First-principles data

Compound; System; Functional; Remark; Energy of the transition state less that on the clean surface, both relative to the gas [eV]
the reaction H2* → 2 H* on Ru(10-15) precovered with 1.8 dmpd per nm²; 1.69 nm² cell, dmpd: 2,4-dimethylpentadienyl; RPBE//rev-vdW-DF2; the clean surface's cell may differ in width; -0.03
CH₃CH₂I(ads) → CH₃CHI(ads) + H(ads) on Rh(111) at a CH₂CHCH₂ precoverage of 3.0 nm⁻²; 1.01 nm² cell; r2SCAN+rVV10//rev-vdW-DF2; "the same calculation in rev-vdW-DF2 missed its lab check on clean surfaces' barriers; the barrier may be too high, as the path starts above the reactants' lowest state; the slab's lower magnetic state isn't used; the clean surface's value is doubtful"; 1.04
loss of one O atom from adsorbed CO₂ to the Ir(211) surface, leaving CO* and O*, at an oxygen precoverage of 5.5 atoms per nm²; 1.09 nm² cell; optB88-vdW//rev-vdW-DF2; "the same calculation in rev-vdW-DF2 missed its lab check on clean surfaces' barriers; it binds differently on the clean surface"; 0.78
reaction MoCp2Cl2* → Mo(cyclo[CCHCHCHCH])CpCl2* + H* on Mo(110) precovered with 6.8 Cl per nm²; 1.75 nm² cell; r2SCAN+rVV10//rev-vdW-DF2; "the same calculation in rev-vdW-DF2 missed its lab check on clean surfaces' barriers; it binds differently on the clean surface"; 1.90